Simulation summary

Task: estimate the band alignment in G0W0 (on r2SCAN's bands) result for the (001) TiO3H4F2 surface [#2].
Answer: ionisation energy by G0W0 10.31 eV and electron affinity by G0W0 at the most stable face 5.38 eV

Q: What does band alignment in G0W0 (on r2SCAN's bands) give for the (110) SrAl12Sb6Se10 surface [#217] (remark: from the mean of two faces 0.5 eV apart)?
A: The ionisation energy by G0W0 is 6.41 eV and the electron affinity by G0W0 is 3.67 eV.

Task: estimate the band alignment in G0W0 (on r2SCAN's bands) result for the (110) PbGaF7 surface [#74].
Answer: ionisation energy by G0W0 12.90 eV and electron affinity by G0W0 at the most stable face 5.85 eV

Task: estimate the G₀W₀@r2SCAN, with the vacuum from r2SCAN result for the (010) lithium gallium ditelluride surface [#33] (against: water).
Answer: ionisation energy by G0W0 6.55 eV and electron affinity by G0W0 3.66 eV

Task: estimate the band alignment in G0W0 (on r2SCAN's bands) result for the (10-2) face of (H3O)UO2(HSeO3)(SeO4) [#14].
Answer: ionisation energy by G0W0 9.22 eV and electron affinity by G0W0 at the most stable face 2.78 eV

Q: What does band alignment in G0W0 (on r2SCAN's bands) give for the (001) Cs4Li3MgSbTe3 surface [#12]?
A: The ionisation energy by G0W0 is 2.95 eV and the electron affinity by G0W0 at the most stable face is 0.01 eV.

Task: estimate the band alignment in G0W0 (on r2SCAN's bands) result for the (001) surface of Sr4Bi2ScAlO12 [P-1] (against: water) (remark: from the mean of two faces 2.0 eV apart).
Answer: ionisation energy by G0W0 6.44 eV, electron affinity by G0W0 2.84 eV, margin for making hydrogen at pH 7 by G0W0 1.18 eV, margin for making oxygen at pH 7 by G0W0 1.18 eV and limiting margin for splitting neutral water by G0W0 at the most stable face 1.18 eV

Q: What does band alignment in G0W0 (on r2SCAN's bands) give for the (100) BiScO4 surface [#109]?
A: The ionisation energy by G0W0 is 8.74 eV and the electron affinity by G0W0 at the most stable face is 7.20 eV.

Q: What does band alignment in G0W0 (on r2SCAN's bands) give for the (10-1) BaZnSi3P4 surface [#11]?
A: The ionisation energy by G0W0 is 4.97 eV and the electron affinity by G0W0 at the most stable face is 3.51 eV.

Task: estimate the G₀W₀@r2SCAN, with the vacuum from r2SCAN result for the (110) BaSrAl2Ge2N6 surface [#26] (remark: about 1.1 eV more on a face of like energy).
Answer: ionisation energy by G0W0 3.63 eV and electron affinity by G0W0 0.00 eV

Q: What does band alignment in G0W0 (on r2SCAN's bands) give for the (01-18) lanthanum orthoborate surface [#167] (atoms: as cut)?
A: The ionisation energy by G0W0 is 7.09 eV and the electron affinity by G0W0 is -0.06 eV.

Q: What does band alignment in G0W0 (on r2SCAN's bands) give for the (001) KGaTe2 surface [#15] (against: water)?
A: The ionisation energy by G0W0 is 5.75 eV, the electron affinity by G0W0 is 3.07 eV, the margin for making hydrogen at pH 7 by G0W0 is 0.95 eV, the margin for making oxygen at pH 7 by G0W0 is 0.50 eV and the limiting margin for splitting neutral water by G0W0 at the most stable face is 0.50 eV.